Calculated properties

Compound	Symmetry	Method	Atomic volume [Å³ per atom]
tetragonal CuAlTe₂	I4̄2d	r2SCAN+rVV10	27.1
cubic BaLaAlTiO₆	F4̄3m	r2SCAN+U	11.8
orthorhombic Li₂MgNbO₂F₃	Imm2	r2SCAN	9.8
Zn5(NH3)2(NO3)2(OH)8	C2/m	r2SCAN+rVV10	9.2